B3LYP-D4/C-PCM with 12 explicit outer waters predicts that [Cr(C3H2O4)(H2O)4]+ (solvent: water) (octahedral, quartet, ligand bound by 2 carboxyl O; ligand, in any protonation state: malonate) has a mean bond length from Cr to the ligand's carboxyl O of 1.948 Å, a mean bond length from Cr to water of 2.011 Å, a number of hydrogen bonds donated to the outer waters of 8 and a number of hydrogen bonds accepted from the outer waters of 4.